Simulation summary

Q: What does r2SCAN with the RPA's correction give for WMo2C3 [P-62m]?
A: The average vacancy-set energy with RPA correction is 4.24 eV.